Simulation summary

At the r²SCAN level, hydrogen at an interstitial site in diamond (carbon) (charge 0, D3d symmetry, atom: the defect's H, with 2 C as neighbours) shows a C–H–C valence angle of 180 degrees.